DFT results

BiSAt [P21/m], +3% uniaxial strain along [100] / DFT-LDA / volume per atom: 35 A^3/atom
Ga5 In1 Sb6 [Pmm2] / r2SCAN meta-GGA / frequency of the lowest Γ-point optical mode (negative values denote imaginary frequencies): 39.48 cm-1 / isotropic average of the lattice thermal conductivity tensor at 300 K: 17.18 W/mK / average lattice thermal conductivity of the isotopically pure crystal at 300 K: 17.40 W/mK
ordered NaTa0.5Nb0.5O3 [Imm2] / r2SCAN meta-GGA / ΔEf: -2.8 eV per atom
Fe2 Mn2 Ni1 [I4mm], uniaxially strained by +0.5% along [001] / SevenNet-0 (machine-learned potential) (remark: without LO-TO splitting) / highest optical phonon frequency at Γ: 410 cm-1